DFT results

We ran HSE06 ΔSCF on r²SCAN+rVV10 geometries on a surface O atom (bonded to H and Hf, and to Zr of the adsorbate; donating an H bond to O; level with the adsorbate-free surface's top heavy atom) beside intact adsorbed Zr(NMe2)4 on a-HfO2 with OH coverage of 6.7 nm⁻² (areal coverage of 0.84 per square nanometer) (remark: its lab check passed, but had no case like this; one small patch, and a learned potential made the glass; at best metastable, as a reacted form is lower; a bond of the surface opens) and found that its core-level O 1s binding energy (from the vacuum level of the adsorbate-free surface, calibrated to one measured line) is 535.40 eV and its core-level O 1s binding-energy shift (relative to the substrate's own line) is 1.05 eV.

We ran r²SCAN ΔSCF on r²SCAN+rVV10 geometries on a surface O atom (bonded to Si, and to Ga of the adsorbate; 0.3 Å below the adsorbate-free surface's top heavy atom) beside the adsorbed product of the step O-GaEt2* + H2O → O-GaEt(OH)* + C2H6 (earlier: GaEt3 binds at O-H and loses Et as C2H6) on (101)-oriented α-cristobalite SiO2 with a single-silanol surface concentration of 4.9 × 10¹⁴ cm⁻² (areal coverage of 0.61 per square nanometer) (remark: its lab check passed, but had no case like this; the product may have lower forms) and found that its core-level O 1s binding energy (from the vacuum level of the adsorbate-free surface, calibrated to one measured line) is 536.63 eV, its core-level O 1s binding-energy shift (relative to the substrate's own line) is -1.34 eV, its initial-state part of the O 1s shift (relative to the substrate's own line) is -0.98 eV and its final-state (screening) part of the O 1s shift (relative to the substrate's own line) is -0.36 eV.